First-principles data

Ca3 Ge4 Ir2 in C2/m by DFT-r2SCAN => NN Ir–Ge separation 2.43 Å, NN Ca–Ge separation 3.02 Å
B6 Hf1 Nb2 in P6/mmm by DFT-r2SCAN => d_NN(B–B) 1.79 Å, NN Nb–B separation 2.46 Å, NN Hf–B separation 2.47 Å
Cu5 Si2 Sr1 in Immm by DFT-r2SCAN => NN Cu–Si separation 2.28 Å, NN Sr–Si separation 3.12 Å
K2PaPo3 in C2/m by r²SCAN+rVV10 => NN Pa–Po separation 3.19 Å, NN K–Po separation 3.43 Å
Am1 Cl6 Rb2 in I4/m by r²SCAN+rVV10 => NN Am–Cl separation 2.56 Å, NN Rb–Cl separation 3.40 Å
Li1 N1 Sn1 Sr1 in I4mm by DFT-r2SCAN => NN Li–N separation 1.93 Å, NN Sn–N separation 2.07 Å, NN Sr–N separation 2.69 Å
Br3 H3 Lu1 N1 in P-1 by r²SCAN+rVV10 => NN N–H separation 1.02 Å, NN Lu–N separation 2.34 Å, NN H–Br separation 2.48 Å, NN Lu–Br separation 2.65 Å
B1 Ru1 V1 in P-62m by DFT-r2SCAN => NN Ru–B separation 2.16 Å, NN V–B separation 2.38 Å
Ca1 O12 P4 Tl2 in I-4 by DFT-r2SCAN => NN P–O separation 1.48 Å, NN Ca–O separation 2.45 Å, NN Tl–O separation 2.83 Å
Ag1 Cr1 S2 Se2 Sn1 in Imm2 by DFT-r2SCAN => NN Cr–S separation 2.45 Å, NN Ag–Se separation 2.51 Å, NN Ag–S separation 2.55 Å, NN Cr–Se separation 2.55 Å, NN Sn–S separation 2.57 Å
ZnRu2O6 in P321 by DFT-r2SCAN => NN Ru–O separation 1.91 Å, NN Zn–O separation 2.02 Å
Cs2NaIrH6 in P-3m1 by DFT-r2SCAN => NN Ir–H separation 1.69 Å, NN Na–H separation 2.32 Å, NN Cs–H separation 3.09 Å
trititanium aluminide (Ti3Al) in I4/mmm by DFT-r2SCAN => NN Ti–Al separation 2.80 Å, d_NN(Ti–Ti) 2.80 Å
F6 Fr2 K1 Yb1 in Fm-3m by DFT-r2SCAN => NN Yb–F separation 2.14 Å, NN K–F separation 2.58 Å, NN Fr–F separation 3.35 Å
As1 Hf2 N1 in R3m by DFT-r2SCAN => NN Hf–N separation 2.24 Å, NN Hf–As separation 2.68 Å
F6 K1 Mn1 in P-1 by r²SCAN+U => NN Mn–F separation 1.76 Å, NN K–F separation 2.78 Å
Au4 Mg1 Sc1 in C2/m by DFT-r2SCAN => NN Mg–Au separation 2.84 Å, d_NN(Au–Au) 2.85 Å, NN Sc–Au separation 2.87 Å
C5H9NS2 in P-1 by r²SCAN+rVV10 => NN H–N separation 1.03 Å, NN C–H separation 1.09 Å, NN C–N separation 1.33 Å, NN C–S separation 1.67 Å
Ho-124 (Ba2HoCu4O8) by DFT-r2SCAN => NN Cu–O separation 1.82 Å, NN Ho–O separation 2.38 Å, NN Ba–O separation 2.74 Å
Al1 Fe1 Hf1 Pd1 in F-43m by DFT-r2SCAN => NN Fe–Al separation 2.70 Å, NN Hf–Fe separation 2.70 Å, NN Pd–Al separation 2.70 Å
strontium nitride fluoride (Sr2NF) in R-3m by DFT-r2SCAN => NN Sr–N separation 2.57 Å, NN Sr–F separation 2.76 Å
sodium pentasulfide (Na2S5) in Pnma by DFT-r2SCAN => d_NN(S–S) 2.07 Å, NN Na–S separation 2.86 Å
C15H7BBr4F2N2 in C2/c by r²SCAN+rVV10 => NN C–H separation 1.08 Å, NN C–N separation 1.34 Å, NN B–F separation 1.38 Å, d_NN(C–C) 1.39 Å, NN C–Br separation 1.85 Å
Mg5 Pt2 in Ibam by DFT-r2SCAN => NN Mg–Pt separation 2.68 Å
Nb1 Pt2 Ti1 in Cmmm by DFT-r2SCAN => d_NN(Pt–Pt) 2.80 Å, NN Ti–Nb separation 2.80 Å
Cl4 Cs2 I2 Pu1 in C2/m by r²SCAN+U => NN Pu–Cl separation 2.60 Å, NN Pu–I separation 3.01 Å, NN Cs–Cl separation 3.67 Å
Fe1 I1 O6 Sr1 in P312 by DFT-r2SCAN => NN I–O separation 1.88 Å, NN Fe–O separation 2.02 Å, NN Sr–O separation 2.54 Å
C3H10Cu2N14 in P-1 by r²SCAN+rVV10 => NN N–H separation 1.02 Å, NN C–H separation 1.09 Å, d_NN(N–N) 1.14 Å, NN Cu–N separation 1.94 Å
Ba3 Br7 Tl1 in Cmcm by r²SCAN+rVV10 => NN Ba–Br separation 3.16 Å, NN Tl–Br separation 3.17 Å
Co2 La1 O12 Sr3 Ta2 in P1 by r²SCAN+U => NN Co–O separation 1.81 Å, NN Ta–O separation 1.89 Å, NN La–O separation 2.43 Å, NN Sr–O separation 2.48 Å
KRaVS4 in P21/m by r²SCAN+rVV10 => NN V–S separation 2.13 Å, NN Ra–S separation 3.21 Å, NN K–S separation 3.26 Å
Ag2 N1 Sr4 in I4/mmm by DFT-r2SCAN => NN Sr–N separation 2.58 Å, NN Sr–Ag separation 3.23 Å